Computed values

According to ωB97X-D3(BJ), gaseous YCl2(OtBu) (name: (tert-butoxo)dichloroyttrium) has a net Hirshfeld charge on the Y atom of 0.89 e, a Hirshfeld charge on each Cl atom of -0.33 e and a sum of Hirshfeld atomic charges over the tert-butoxido ligand of -0.23 e. At the r2SCAN+rVV10 level, the reaction Si-N + H2S → Si-SH + H-N of one molecule with one Si-N bond in amorphous SiOCN with 11% H (modelled as Si40O40N18C10H14) (at one 1.81 Å bond picked as typical, with the attacked Si bonded to 2 O and 2 N, and the leaving N to 3 Si at angles of 106° and 127° to the bond) (remark: this method missed its lab check on reaction energies; the glass is a bond-switching model) shows a free energy change of the reaction at 25 °C with every gaseous species at 1 bar of 1.95 eV, a free energy change of the reaction at 400 °C with every gaseous species at 1 bar of 2.61 eV and a free energy change of the reaction at 900 °C with every gaseous species at 1 bar of 3.45 eV. According to PBEsol on HSE06 geometries, the V_O-In_Ga associate in monoclinic gallia (charge +1, spin 1/2, on the Ga site with 4 O at a mean 1.84 Å and the O site with 3 Ga at a mean 1.91 Å, about Cs symmetry, nucleus: In with 3 O at 2.05 to 2.07 Å, part of the defect and with the most spin) (remark: this charge is never the stable one) has a C_Q(¹¹⁵In) of 98.7 MHz and a Voronoi atomic spin population ρ of 0.359 electrons. At the HSE06 hybrid DFT level, the Sc_Si-B_Si associate in 4H-carborundum (space group P63mc) (4H polytype, charge -1, spin 1/2, on the hexagonal site of Si and the quasi-cubic site of Si, about Cs symmetry, nucleus: C with 4 Si at 1.87 to 1.90 Å, 2.81 Å from the atom with the most spin, mean of 2 alike) shows a ¹³C hyperfine tensor eigenvalue with the smallest absolute value of 11.9 MHz, a principal ¹³C hyperfine coupling constant of intermediate magnitude of 12.0 MHz, a ¹³C hyperfine principal value A_zz (largest in magnitude) of 28.4 MHz and a part of the ¹³C hyperfine constant a_iso due to core-electron spin polarization of -5.56 MHz. At the DFT-LDA level, ZrO2:Ce (Pca2₁, Ce on 12.5% of cation sites) (clamped to the polar phase's (001) plane at +2% biaxial strain, in its own lowest orientation, one quasi-random Zr28Ce4O64 cell) (remark: not checked against measurements) shows an energy above the polar Pca2_1 film of -10.8 meV per formula unit. At the r2SCAN+rVV10 level, the band of the symmetric N-H stretch of weakly hydrogen-bonded NH2 bonded to Ga (2 modes per cell) at the reacting site before the step N-H* + SiMe3(NMe2) → N-SiMe3* + HNMe2 on NH2/H-terminated GaN(10-10) (one NH2 on each surface Ga, one H on each surface N) (1.0 nm² cell) (remark: not checked against measurements) shows an integrated IR absorption intensity per cell, polarised along the surface normal of 0.0 km/mol. According to optB88-vdW//rev-vdW-DF2, CH3O on Rh(111) in the presence of preadsorbed acac (1.9 ligands/nm²) (1.57 nm² cell, acac: acetylacetonate) (remark: the same calculation in rev-vdW-DF2 missed its lab check on clean surfaces) has a formation energy w.r.t. CH4(g) + H2O(g) + H2(g) of 0.69 eV. According to ωB97M(2) with measured sublimation enthalpies, the reaction 1/2 Co2(CO)8(g) + 2 O2(g) → Co(s) + 4 CO2(g) (remark: the same calculation in ωB97M-V missed its lab check) has a 298 K reaction enthalpy of -7.41 eV. At the HSE06 hybrid DFT level, Nb on Hf's site next to S on O's site in monoclinic HfO2 (space group P21/c) (charge 0, spin 1/2, on the O site with 3 Hf at a mean 2.08 Å, about C1 symmetry, nucleus: S with 1 Nb at 2.31 Å and 2 Hf at 2.38 to 2.53 Å, part of the defect, 2.31 Å from the atom with the most spin) (remark: the isotropic part lacks core polarization) shows a ³³S A-tensor eigenvalue with the smallest absolute value of -2.39 MHz, an intermediate-magnitude principal value of the ³³S hyperfine tensor of -6.86 MHz and a sulfur-33 hyperfine interaction principal value of greatest magnitude of -8.62 MHz. According to optB88-vdW//rev-vdW-DF2, Ni(CH3N(CH3)CH2CHN(CH3)CH3) adsorbed on Al-terminated NiAl(100) (remark: the same calculation in rev-vdW-DF2 missed its lab check) has a formation energy ΔE_f with respect to solid nickel and gaseous CH4, NH3 and H2 of 3.44 eV. At the ωB97M-V/SMD//B3LYP-D4 level, the aqueous cleavage of the Ga-As bond of Ga(OH)2(H2O)-AsH2 (a cluster model of GaAs) by acetic acid (3 further explicit waters, etchant at 1 mol/L, a path on which the metal first binds the new group) (remark: this method missed its lab check; includes the metal's uptake of water; the metal may hold too few waters) shows a ΔE_el(separated reactants → TS1, Ga–O formation + H transfer) of -59.8 kJ mol⁻¹, an electronic energy of INT1 (scissile bond intact, new group other than water bound to the metal) relative to the isolated reactants of -87.4 kJ mol⁻¹ and an electronic energy ΔE of the second TS (transfer of H) measured from the separated reactants of 2.9 kJ mol⁻¹. According to r2SCAN+rVV10, a shorted FeCAP made of (001)-oriented Pca21 Hf0.5Zr0.5O2 and Mo(110) electrodes (8 cation planes thick, ordered alloy, bcc Mo strained to fit the film, abrupt single-domain model, polarization counted from cubic fluorite, with V in place of all the outermost cations and 1/2 O added for each outermost cation at its top interface, polarized toward the top interface) (remark: the same calculation in HSE06 missed its lab check; sensitive to spin) has an n-type Schottky barrier with polarisation pointing away from the interface of 1.68 eV, a φ_Bn at the interface where P points from the film into the electrode of 2.31 eV, a φ_Bp at the interface where P points from the electrode into the film of 2.94 eV and a hole Schottky barrier height with polarization pointing toward the interface of 2.32 eV. According to HSE06-D3(BJ)//r2SCAN+rVV10 with a ωB97M-V cluster correction, the etch step (*Ge)2(*SiH)GeH + I(g) → (*Ge)2(*SiH)Ge• + HI(g) (I• taking H) on Si0.5Ge0.5(100)-(2×1), with one H on each dimer atom (1.22 nm² cell) (remark: r2SCAN+rVV10 missed its lab check on barriers; a barrierless path may exist; a lower path may exist; no saddle was found; one random arrangement of the alloy; semilocal DFT tends to lower or remove radicals' barriers) has an E_a from the adsorbed state of 0.26 eV. At the r2SCAN ΔSCF level, an added Mg atom (bonded to 7 O at 2.02 to 2.48 Å; 3.2 Å into the monoclinic HfO2(010) from the electrode's outer plane) at Mg on Hf's site (3.2 Å into the monoclinic HfO2(010) from the electrode's outer plane) in a stack of Mo(110)/m-HfO2(010)/Mo(110) stack with 5.6 extra O atoms per nm² (remark: atoms' shifts narrowly missed their lab check; one small model of the interface; the oxide's binding energies are probably too high) shows a Mg 2p CEBE (zero at E_F, scale calibrated to one measured line) of 49.84 eV. At the HSE06 on r2SCAN+rVV10 geometries level, P42/nmc HfO2 containing 6.25 cation% La, compensating O vacancies on 1.56% and further uncompensated O vacancies on 3.12% of the O sites (stress-free, one quasi-random Hf30La2O61 cell) (remark: not checked against measurements; the tetragonal cell is distorted, and is tetragonal only on average) shows a computed bandgap (counting any defect levels) of 1.79 eV. According to ωB97X-D3(BJ), gaseous Sc(iPr)Cl2⁺ (doublet, rearranged, cation of: dichloro(isopropyl)scandium) has a zero-point energy of 2.531 eV. According to PBEsol on HSE06 geometries, the C_i-Al_C associate in cubic diamond (carbon) (charge -2, spin 1/2, about Cs symmetry, nucleus: Al with 5 C at 1.80 to 2.04 Å, part of the defect, 2.4 Å from the atom with the most spin) (remark: the isotropic part lacks core polarization) has a ²⁷Al isotropic hyperfine coupling constant of 1.90 MHz and an axial part b of the aluminum-27 hyperfine interaction (A∥ = A_iso + 2b) of 0.81 MHz. At the r2SCAN+rVV10 level, one chlorine atom on suspended monolayer 1H-MoS2 with a single top-side sulfur vacancy (where it lands from below) shows a perpendicular height above the median plane of the sheet of -3.47 Å, a Bader effective charge of Cl of -0.25 e, a local magnetic moment of Cl (PAW sphere) of 0.01 μB, a nearest-neighbour Cl(guest)–S(sheet) separation of 2.10 Å, a largest atomic shift in the 2D host lattice of 0.25 Å and a total magnetic moment of 1 μB. At the rev-vdW-DF2 level, the band of the Mo-O stretch of OH bonded to Mo and Zn (mixed with the skeletal bend at Zn bonded to four O; one mode per cell) at the reacting site after the step O-H* + MoO2Cl2 → O-MoO2Cl* + HCl on hydroxylated (0001)-oriented wurtzite ZnO surface with 5.6 × 10¹⁴ bridging OH/cm² (1.1 nm² cell) (remark: not checked against measurements; the slab has an unscreened polarization field; the product may have lower forms) shows an integrated IR absorption intensity per cell, polarised along the surface normal of 0.0 km/mol. At the r2SCAN meta-GGA level, an O atom (bonded to 4 Zn at 1.93 to 2.03 Å) in a-In-Zn-O (cation ratio In:Zn = 1:5) (defect-free, quenched sample 3) (remark: such values missed their lab check; a learned potential made the glass) shows a C_Q (e²qQ/h) of ¹⁷O of 3.00 MHz and a quadrupolar asymmetry of 0.37. At the DFT (PBEsol) level, the band of the Si-O stretch of OH bonded to Si (the higher in wavenumber of 2 such; one mode per cell) at the reacting site before the step Zn-O-H* + Hf(NMe2)4 → Zn-O-Hf(NMe2)3* + HNMe2 (earlier: ZnMe2 binds at O-H and loses Me as CH4, then H2O replaces the grafted group's Me with OH, releasing CH4) on hydroxylated α-cristobalite SiO2(101) (single silanols, 4.9 OH/nm²) (1.6 nm² cell) (remark: not checked against measurements; rough, from few k-points) shows an absolute IR intensity A per cell (E ∥ surface, both directions summed) of 130 km/mol. At the r2SCAN meta-GGA level, an O atom (bonded to 4 In at 2.09 to 2.26 Å) in In2O3 (amorphous) (defect-free, quenched sample 6) (remark: such values missed their lab check; a learned potential made the glass) shows a C_Q (e²qQ/h) of ¹⁷O of 2.17 MHz and a quadrupolar asymmetry of 0.73. At the BEEF-vdW on rev-vdW-DF2 geometries level, an ordered monolayer of the carboxylic acid C12H24O2 (R-COOH → RCOO* + ½ H2, R = undecyl) on bare (110) surface of RuAl (3.19 molecules per nm², 2 per cell) (remark: this kind of calculation missed its lab check; r2SCAN+rVV10's magnetism here may be an artefact; such changes were mostly too negative) shows a work function change upon coating of -1.06 eV. At the rev-vdW-DF2 with HSE06 band edges level, Ba_Bi in rhombohedral bismuth(III) telluride (space group R-3m) (with the pure elements as reservoirs) (remark: not checked against measurements) shows a formation energy with the Fermi level at midgap of -2.35 eV and an energetically most favorable charge state, Fermi level halfway between VBM and CBM of -1 e. At the LAK with a full core hole on r2SCAN geometries level, an O atom (neighbours Ga at 1.90 Å (which has 4 O), Zn at 1.99 Å (4 O), Zn at 2.07 Å (4 O), Zn at 2.10 Å (4 O); 2.2 Å from the defect) at an O vacancy (charge +2; the missing O was bonded to 2 Ga and 1 Zn; nearest metals Ga at 2.0 Å, Zn at 2.5 Å, Zn at 3.1 Å, Ga at 3.2 Å and Zn at 3.4 Å) in amorphous In-Ga-Zn oxide (In:Ga:Zn = 1:3:6) (1 eV broadening, energy scale calibrated to ZnO's measured peak) (remark: not checked against measurements; a learned potential made the glass; includes a lasting rearrangement of the glass) shows a peak absorption cross section at the oxygen K edge (1st peak out of 3) of 1.14 Mb, an O K-edge XANES peak height (absolute cross section, 2nd of 3 peaks) of 1.07 Mb and an oxygen K-edge X-ray absorption cross section at peak 3 of 3 of 0.53 Mb. According to DFT (PBEsol), the V_Si-N_i associate in diplatinum silicide (space group I4/mmm) (in a hole beside the vacant site) (remark: not checked against measurements) has a formation energy relative to that of off-center N on Si's site of -0.33 eV, a formation energy above that of the most favorable N site, at the Pt-rich extreme where the formation energy of a native defect falls to zero of 0.00 eV, a formation energy above that of the most favorable N site, at the Si-rich extreme where the formation energy of a native defect falls to zero of 4.38 eV and an E_f − E_f,min for N sites at mid-range chemical potentials of 2.06 eV. At the r2SCAN with HSE06 band edges level, Co_Zn in zincblende zinc(II) sulfide (remark: this method missed its lab check on levels) shows a ZPL position for hole capture by a center of charge -1 of 2.74 eV, a relaxation energy for hole capture in charge state -1 of 0.28 eV, a mean phonon energy of the q → q + 1 hole-capture transition with q = -1 of 26 meV, a Huang–Rhys factor (lower bound) for hole capture in the -1 charge state of 10.7, a ΔE_b (classical, nonradiative hole capture, q = -1) of 5.42 eV and an emission bandwidth at 300 K for hole capture by a center of charge -1 of 0.29 eV. According to r2SCAN meta-GGA, fluorine substituting for ruthenium at an off-centre position in ruthenium metal (space group P63/mmc) (96-site supercell) (remark: not checked against measurements) has an energetic preference for this site over interstitial F (any removed host atom referenced to the bulk) of 1.45 eV. At the r2SCAN+rVV10 level, NaCl-type MgO supercell (16 f.u.) with 1 Ti substituting for Mg and 1 Mg vacancy (lowest arrangement found, stress-free, space group I4/mmm, pseudocubic axes a ≤ b ≤ c) (remark: this method missed its lab check) shows an ω_soft (E ∥ a) of 243 cm^-1, a polar soft-mode frequency ω_SM along b of 243 cm^-1, a wavenumber of the soft transverse optical phonon polarised along c of 331 cm^-1, a fractional soft-mode contribution to ε_ion along a of 0.21, a fractional soft-mode contribution to ε_ion along b of 0.21 and a c-axis soft-mode contribution normalized to the c-axis ionic dielectric constant of 0.33. At the ωB97X-D3(BJ) level, gaseous Fe(C6H6)(C4H6)⁺ (doublet, cation of: (benzene)(butadiene)iron) shows a shortest distance from the central iron atom to a ligand carbon atom of 2.044 Å, a longest Fe(center)–C(ligand) distance of 2.250 Å and a C4H6-Fe-C6H6 angle of 164 degrees. At the LAK on r2SCAN geometries level, an In atom (bonded to 5 O; 3.88 Å from the defect) at an O vacancy holding one H (charge +1; as H on metal; the missing O was bonded to 1 In, 2 Ga and 1 Zn; nearest metals Ga at 1.8 Å, Zn at 1.8 Å, In at 2.2 Å, Ga at 2.9 Å and In at 3.7 Å) in amorphous multicomponent oxide with In, Ga and Zn cations in a mole ratio of 2:1:1 (remark: such values missed their lab check, which had only other elements; a learned potential made the glass) shows a ¹¹⁵In quadrupole coupling C_Q (eQV_zz/h) of -219 MHz. According to r2SCAN meta-GGA, an O atom (bonded to 2 In and 2 Zn; 3.63 Å from the defect) at interstitial H (charge +1; as a hydroxyl; nearest metals Ga at 2.3 Å, In at 2.5 Å, Ga at 2.8 Å, In at 2.9 Å and Zn at 3.0 Å) in amorphous In-Ga-Zn oxide (In:Ga:Zn = 5:1:3) (remark: not checked against measurements; a learned potential made the glass; includes a lasting rearrangement of the glass; without the cell's charged background, about 0.2 eV higher per unit of positive charge; with the core hole its sign may differ) has an initial-state O 1s core-level binding energy shift relative to the O average in the defect-free film of -0.07 eV and an initial-state O 1s core-level shift (CLS) from the same atom's binding energy in the pristine structure of 0.13 eV.